| Compound | Symmetry | Theory | Remark | Result | observed |
|---|---|---|---|---|---|
| tetragonal Er₂CdGe₂ | P4/mbm | r2SCAN meta-GGA | 4f moments left out | magnetization M 0.00 μ_B/atom | - |
| triclinic RbInSn₂Se₆ | P1 | r2SCAN meta-GGA | - | density 4.64 g/cm^3; cohesive energy (E_coh) 3.20 eV per atom | RbInSn2Se6 (trigonal): density = 4.832 g/cm³ (X-ray density) |
| monoclinic Tl₂MnO₃ | C2/c | r2SCAN+U | - | max. atomic moment 2.61 μ_B; saturation magnetization 0.00 T; ferromagnetic stabilization energy relative to the lowest competing magnetic order -56 meV per magnetic atom | - |
| monoclinic NaLiGeO₃ | C2/m | r2SCAN meta-GGA | - | rigidity modulus 85.5 GPa; Young's modulus of elasticity 209 GPa | - |
| orthorhombic La₂(CO₃)₃ | Amm2 | DFT (PBE) | - | cell volume per atom 15.8 Å³/atom | - |
| triclinic LiV₃O₆ | P1̄ | r2SCAN meta-GGA | - | computed electronic band gap 0.00 eV | - |
| TlCaF5 | P4/nbm | r2SCAN meta-GGA | - | cell volume per atom 12.1 Å³/atom | - |
| monoclinic LiCrGe₂O₆ | C2/c | r2SCAN meta-GGA | - | density 4.48 g/cm^3; energy above the convex hull of competing phases 43 meV/atom; cohesive energy (E_coh) 5.03 eV per atom | - |